We ran r2SCAN+SOC on Hf4ZrTiN2 (Cmmm) (1 + 1 superlattice) (remark: doubtful: it includes the strain energy of another functional's geometry) and found that its formation energy is -0.97 eV atom⁻¹.

When rhombohedral Co4Fe (R-3m) is calculated with DFT-PBEsol, the formation energy is 0.04 eV atom⁻¹.

When cubic UPt4Sn (F-43m) is calculated with DFT-PBEsol, the formation energy is -0.49 eV atom⁻¹.

We ran DFT-HSE06 on full-Heusler Fe2TiGe (Fm-3m) and found that its formation energy is -0.09 eV atom⁻¹.

We ran SevenNet-l3i5 (machine-learned potential) on tetragonal FeNi4 (I4/m) and found that its formation energy is -0.08 eV atom⁻¹.

When monoclinic TaNbGaC (Pm) (superlattice with 1/1 periodicity) is calculated with LAK (remark: doubtful: it includes the strain energy of another functional's geometry), the formation energy is -0.55 eV atom⁻¹.

When a two-dimensional (2D) nanosheet of boron monoselenide is calculated with PET-MAD-S 1.6+D3(BJ) (machine-learned potential), the formation energy is -0.16 eV atom⁻¹.

When trigonal NaAgCdSeS (P3m1) (superlattice with 3/3 periodicity) is calculated with AM05, the formation energy is -0.60 eV atom⁻¹.

We ran DFT-r2SCAN on orthorhombic Nb2Pd3Pt3 (Pmmm) (superlattice with 1/1 periodicity) and found that its formation energy is -0.60 eV atom⁻¹.

When orthorhombic MnNi5 (Amm2) is calculated with DFT-r2SCAN, the formation energy is -0.05 eV atom⁻¹.

When cubic Cr3Sn (Pm-3n) is calculated with DFT-r2SCAN, the formation energy is 0.49 eV atom⁻¹.

When Cu4NiAg (Amm2) is calculated with rMS-RPBEl (remark: doubtful: it includes the strain energy of another functional's geometry), the formation energy is 0.09 eV atom⁻¹.

When monoclinic ordered ZnGa0.5Al0.5 (C2/m) is calculated with optB88-vdW (remark: doubtful: it includes the strain energy of another functional's geometry), the formation energy is 0.06 eV atom⁻¹.

When hexagonal KInO2 (P63/mmc) is calculated with RPA@r2SCAN, the formation energy is -1.85 eV atom⁻¹.

We ran MACE-MPA-0 (machine-learned potential) on trigonal YLuTa2N4 (P-3m1) (superlattice with 1/1 periodicity) and found that its formation energy is -1.58 eV atom⁻¹.

When Sr2Ag2AsBi (P3m1) is calculated with DFT-PBEsol, the formation energy is -0.67 eV atom⁻¹.

When monoclinic gallium orthovanadate (P2/c) is calculated with DFT-PBEsol, the formation energy is -2.18 eV atom⁻¹.

We ran DFT-r2SCAN on NaPoSeS (P2/c) (2 + 2 superlattice) and found that its formation energy is -0.61 eV atom⁻¹.

When wolframite-type manganese(II) molybdate is calculated with DFT-PBEsol (remark: not the ground state), the formation energy is -1.91 eV atom⁻¹. Measurements on MnMoO4 (C2/m) find a formation enthalpy of -284.8 kcal/mol (298 K, solution calorimetry).

We ran DFT-PBEsol on monoclinic Hf2Zr2CN2 (P2) (superlattice with 2/2 periodicity) and found that its formation energy is -1.42 eV atom⁻¹.

We ran SCAN+rVV10 on Cu3Li (Pm-3m) and found that its formation energy is -0.02 eV atom⁻¹.

We ran DFT (LDA) on tetragonal FeCoGaGe (P4/nmm) (superlattice with 1/1 periodicity) (remark: doubtful: it includes the strain energy of another functional's geometry) and found that its formation energy is -0.27 eV atom⁻¹.

When monoclinic MoTaO4 (P2/m) is calculated with HSE06+D3(BJ) (remark: doubtful: it includes the strain energy of another functional's geometry), the formation energy is -2.13 eV atom⁻¹.

We ran r2SCAN+rVV10 on YTaS4 (P2/m) (remark: doubtful: it includes the strain energy of another functional's geometry) and found that its formation energy is -1.62 eV atom⁻¹.